Calculated properties

Formula & Symmetry & System & Method & Remark & Result \\
\hline
the reaction Al(N(CH3)2)2* → Al(N(CH3)2)* + N(CH3)2* on Al/Ru-terminated RuAl(110) & - & - & optB88-vdW//rev-vdW-DF2 & the same calculation in rev-vdW-DF2 missed its lab check & activation barrier from the adsorbed reactant 0.54 eV \\
GaAs & - & Ta interstitial, charge +1, spin 1, about C3v symmetry, nucleus: Ga with 4 As at 2.44 to 2.45 Å, 4.7 Å from the atom with the most spin, mean of 6 alike & PBEsol on HSE06 geometries & the isotropic part lacks core polarization & isotropic ⁶⁹Ga hyperfine coupling a 24.8 MHz; axial ⁶⁹Ga hyperfine coupling b (A∥ = a + 2b) 0.99 MHz \\
amorphous multicomponent oxide with In, Ga and Zn cations in a mole ratio of 4:1:1 & - & In atom (bonded to 5 O; to 6 O without the defect; 2.16 Å from the defect) at an O vacancy with one H 2.9 Å away (charge -1; as H on metal; the missing O was bonded to 3 In and 1 Zn; the metals nearest to the vacant site are In at 1.9 Å, In at 2.1 Å, Zn at 2.2 Å, In at 2.2 Å and In at 3.6 Å) & LAK on r²SCAN geometries & such values missed their lab check, which had only other elements; a learned potential made the glass; it may ionize in a larger cell; metals trap two of the electrons, and in HSE06 such forms are almost never as stable as charge +1; the sign means little, as η is near 1 & quadrupole coupling C_Q of ¹¹⁵In 138 MHz \\
Ge & - & substitutional Nb, under the most favourable growth conditions for the dopant, Δμ_Nb = -0.98 eV and Δμ_Ge = 0 eV relative to the elemental phases & r²SCAN with HSE06 band edges & an unsure finite-size correction; not checked against measurements & formation energy with Fermi level at valence band top (charge 0) 3.63 eV; formation energy with Fermi level at valence band top (charge -1) 3.79 eV; formation energy with Fermi level in mid gap 3.41 eV \\
gas-phase dissociation Zr(OMe)4(NHMe2) → Zr(OMe)3(NHMe2) + OCH3 & - & - & B2GP-PLYP-D3(BJ)//ωB97X-D3(BJ) & not checked against measurements & bond dissociation energy at 0 K 4.93 eV \\
a shorted capacitor of polar (Pca21) Hf0.5Zr0.5O2 (001) between Ti-ended TiN(111) electrodes & - & 8 cation planes thick, ordered alloy, rock-salt TiN strained to fit the film, abrupt single-domain model, polarization counted from cubic fluorite, with Mo in place of the metal of the electrode's first plane at its top interface, polarized away from the top interface & PBEsol on r²SCAN+rVV10 geometries & not checked against measurements; the film became distorted at an interface; the reference film became distorted at an interface & shift of the top interface's electron barrier from the unmodified interface's 0.37 eV \\
(0001) surface of β-Si$_3$N$_4$ terminated by NH$_2$ (6.0 nm⁻²) and NH (6.0 nm⁻²) & - & etch step (*N)2(*NH)Sn(NH2) + HCl(g) → (*N)2(*NH)SnCl + NH3(g) (HCl replacing NH2; Sn in place of the reacting Si atom), simulation box with 1.50 nm² in-plane area & HSE06-D3(BJ)//r²SCAN+rVV10 & r2SCAN+rVV10 missed its lab check on barriers; a higher saddle may lie on the way; the saddle covers only a later part of the step & activation barrier (from the start of the path) 0.28 eV; transition-state energy (relative to the separated reactants) -0.82 eV \\
monoclinic HfO2 & P21/c & La on Hf's site next to Sn on Hf's site, charge 0, spin 1/2, about C1 symmetry, nucleus: Hf with 7 O at 2.00 to 2.34 Å, 2.17 Å from the atom with the most spin & DD-PBE0 on HSE06 geometries & the isotropic part lacks core polarization & isotropic ¹⁷⁷Hf hyperfine coupling a -22.4 MHz; axial ¹⁷⁷Hf hyperfine coupling b (A∥ = a + 2b) -0.80 MHz \\